Computed values

PET-OMat-S (machine-learned potential) gives triclinic Mg$_3$CdAsSe$_2$I [P1, triclinic] a bulk modulus of 35 GPa.

SevenNet-l3i5 (machine-learned potential) predicts that triclinic HfTiCr$_6$C$_4$N$_4$ [P-1, triclinic] has a bulk modulus of 226 GPa.